Computed values

Hf3Se in Cmcm by r2SCAN+SOC → density of electronic states g(E) within roughly 0.2 eV on either side of the Fermi level 0.576 states/eV per atom
monoclinic Mo₂SSe₂Te in Cm, 2D sheet, 1-layer by r2SCAN+D3(BJ) (remark: doubtful) → CBM depth below vacuum 3.66 eV
cubic ScRa₂SbO₆ in Fm-3m by DFT-HSE06 → computed VBM–CBM gap 5.10 eV
triclinic Pt₂Sn₂SSe₇ in P1, neutral Se on the Pt site (next to 6 Se), pure-element reservoirs, 36-atom supercell by r2SCAN+rVV10 → E_f 2.01 eV
tetragonal AuCuRb₁₀O₄Te₂ in I4/mmm by SCAN → atomic volume 33.1 Å³/atom
tetragonal Zn₂IrTa (1 0 0) in I-4m2, 4.2-Å-thick slab by PET-OMat-S (machine-learned potential) → specific surface energy 1.60 J m⁻²
orthorhombic Ga₈CuMg₂ in Cmmm, Ga-site Zn (site 2 of 3), substitution level 1/24 by MACE-MPA-0 (machine-learned potential) (remark: doubtful) → substitution energy E_sub 0.05 eV
trigonal RbCsTeF₆ in P3, neutral F self-interstitial, pure-element reservoirs, 27-atom supercell by SevenNet-0 (machine-learned potential) → E_f -1.62 eV
rhombohedral Ni₃CoGeSi₃ in R3 by TM → density of electronic states g(E) within roughly 0.4 eV on either side of the Fermi level 0.357 states/eV per atom
Sc4FeBi in C2/c, (001) surface, 10.3 Å film by DFT-PBEsol → computed VBM–CBM gap 0.00 eV
rhombohedral Ti₂MgC in R-3m by DFT-PBEsol → density of electronic states g(E) within roughly 0.4 eV on either side of the Fermi level 0.591 states/eV per atom
Ag7PdAl in Imm2 by DFT-PBEsol → density of electronic states g(E) within roughly 0.4 eV on either side of the Fermi level 0.288 states/eV per atom, alloy formation enthalpy from the I4/mmm parent compounds Pd₈Al and Ag₈Al -15.15 meV atom⁻¹
CaPd4In2, (100) film, about 8 Å thick (on the ordered crystal's own axes), with Ga for the outermost In by DFT-PBEsol → average nearest-neighbor distance ⟨dNN⟩ 2.638 Å, separation of the outermost nuclei along the surface normal 6.249 Å, shortest interatomic distance between a substituted site and the remainder of the film 2.544 Å
Cu2Al3 in P-3m1, Ni substituting for Al (11-fold site), 1 in 18 by BEEF-vdW → density of electronic states g(E) within roughly 0.4 eV on either side of the Fermi level 0.262 states/eV per atom
monoclinic TaRhO₄ (0 0 1) in P2/c, 10.2-Å-thick slab by DFT-r2SCAN → specific surface energy 1.81 J m⁻²
rhombohedral CdNa₄As₂ (11-20) in R-3m, 5.1-Å-thick slab by DFT-HSE06 → average nearest-neighbor distance ⟨dNN⟩ 2.702 Å, geometric slab thickness excluding atomic radii 2.639 Å, shortest interatomic distance d_min 2.487 Å
orthorhombic AuKSe (0 1 0) in Cmcm, 8.1-Å-thick slab by WC → E_vac − E_VBM 4.55 eV
trigonal Ti₃Hf₂N₄ in P-3m1, N-site C (site 2 of 2), substitution level 1/16 by DFT-PBEsol → substitution energy E_sub 1.66 eV
trigonal Zr₃S₃Se₂Te in P3m1, Se-site P (site 2 of 2), doped with 7.14% phosphorus by r2SCAN+D3(BJ) → length of lattice vector a 3.748 Å, c lattice constant 18.40 Å, average of the 3 shortest interatomic distances from the doping site 2.508 Å, atomic volume change ΔΩ/Ω0 -0.190 %
tetragonal Fe₂Sr₂BaO₆ in I4/mmm by DFT-PBEsol (remark: not the ground state) → atomic volume 13.8 Å³/atom
tetragonal Nb₃Si₂ in P4/mbm by optPBE-vdW → density of electronic states g(E) within roughly 0.4 eV on either side of the Fermi level 0.598 states/eV per atom
triclinic Ag₂Cu₂Pd₇Ni in P1 by MACE-MPA-0 (machine-learned potential) → atomic volume 15.0 Å³/atom
Ge in P43212, Cr substituting for Ge (site 1 of 2), 1 in 48 by DFT-r2SCAN → length of lattice vector a 5.955 Å, c lattice constant 7.079 Å, average of the 4 shortest interatomic distances from the doping site 2.510 Å, atomic volume change ΔΩ/Ω0 0.088 %
monoclinic NaSO₂Br in P2₁/m by DD-r2SCANH → computed largest Eg near the Fermi energy 3.445 eV, computed energy separation between the highest filled and lowest empty states 3.445 eV
trigonal SnVS₂Se₂ in P-3m1, Sn-site Bi, substitution level 1/4 by r2SCAN+D3(BJ) → density of electronic states g(E) within roughly 0.4 eV on either side of the Fermi level 0.415 states/eV per atom, spin polarization around the Fermi energy 62.63 %, total spin magnetic moment of the cell 4.028 μ_B, maximum site-projected spin moment 1.366 μ_B
monoclinic Sn₅Mg₃O₈ in Pm, neutral Sn on the Mg site (site 2 of 3), pure-element reservoirs, 32-atom supercell by r2SCAN+D3(BJ) → E_f 4.52 eV
trigonal Ga₂Ti₄CN in P-3m1, Ti-site Pb (next to 3 C), substitution level 1/16 by SevenNet-0 (machine-learned potential) → substitution energy E_sub 4.29 eV
orthorhombic Sn₂Ge₃Si₃ in Amm2, Sn-site Pb, substitution level 1/8 by DFT (LDA) (remark: doubtful: the k-points may have missed a band edge, or a crossing of bands) → computed energy separation between the highest filled and lowest empty states 0.000 eV
rhombohedral GaCrV₂O₆ in R3 by DFT-r2SCAN → length of lattice vector a 5.001 Å, c lattice constant 13.68 Å
tetragonal Ge₂C (1 1 0) in I4₁/amd, 7.4-Å-thick slab by DFT-HSE06 → density of electronic states g(E) within roughly 0.2 eV on either side of the Fermi level 0.305 states/eV per atom
GaAl2N2As in P3m1, neutral As vacancy (site 1 of 2), 48-atom cell, from the pure elements by BEEF-vdW (remark: doubtful: it includes the strain energy of another functional's geometry) → E_f -1.51 eV
trigonal HgAsP in P3m1 by DD-r2SCANH → computed largest Eg near the Fermi energy 1.004 eV, computed energy separation between the highest filled and lowest empty states 1.004 eV